gas-phase reaction Al(acac)Cl2 → Al(acac)Cl + Cl, acac: acetylacetonate; a collision-limit estimate on CCSD(T)//PBE0-D3(BJ) with Lindemann falloff (remark: not checked against measurements); log10 of the upper limit to the rate constant in s⁻¹ at 300 °C in 100 Pa of N<sub>2</sub> -29.3
gas-phase reaction Al(N(CH3)2)2(CH3) → Al(N(CH3)2)(CH3N)(CH3) + CH3; a collision-limit estimate on PBE0-D3(BJ) with Lindemann falloff (remark: not checked against measurements); log10 of the upper limit to the rate constant in s⁻¹ at 300 °C in 100 Pa of N<sub>2</sub> -12.0
gas-phase reaction vtms → Si(CH3)2(CHCH2) + CH3, vtms: vinyltrimethylsilane, SiC5H12; a collision-limit estimate on r²SCAN-D4//PBE0-D3(BJ) with Lindemann falloff (remark: not checked against measurements); log10 of the upper limit to the rate constant in s⁻¹ at 300 °C in 100 Pa of N<sub>2</sub> -12.5
the gas-phase reaction SiF3N(CH3)2 → SiF3NCH3 + CH3; a collision-limit estimate on PBE0-D3(BJ) with Lindemann falloff (remark: not checked against measurements); log10 of the upper limit to the rate constant in s⁻¹ at 300 °C in 100 Pa of N<sub>2</sub> -13.5
gas-phase reaction NbI4 → NbI3 + I; a collision-limit estimate on r²SCAN-D4//PBE0-D3(BJ) with Lindemann falloff (remark: not checked against measurements); log10 of the upper limit to the rate constant in s⁻¹ at 300 °C in 100 Pa of N<sub>2</sub> -9.4
gas-phase reaction dmbd → CH3C(CH2)C(CH2)CH2 + H, dmbd: 2,3-dimethylbutadiene; a collision-limit estimate on PBE0-D3(BJ) with Lindemann falloff (remark: not checked against measurements); log10 of the upper limit to the rate constant in s⁻¹ at 300 °C in 100 Pa of N<sub>2</sub> -15.6
gas-phase reaction Al(iPr-amd)I2 → Al(CH3)I2 + CH3CH(CH3)NCNCH(CH3)CH3, iPr-amd: N,N'-diisopropylacetamidinate; transition-state theory on ωB97M(2)//PBE0-D3(BJ) with Lindemann falloff (remark: the same calculation in ωB97M-V missed its lab check on main-group rates; the saddle lies below the separated products; a bond opens before this saddle, over an unknown barrier); log10 of the upper limit to the rate constant in s⁻¹ at 300 °C in 100 Pa of N<sub>2</sub> -10.1
the gas-phase reaction SiH2I2 → SiH2I + I; a collision-limit estimate on r²SCAN-D4//PBE0-D3(BJ) with Lindemann falloff (remark: not checked against measurements); log10 of the upper limit to the rate constant in s⁻¹ at 300 °C in 100 Pa of N<sub>2</sub> -11.9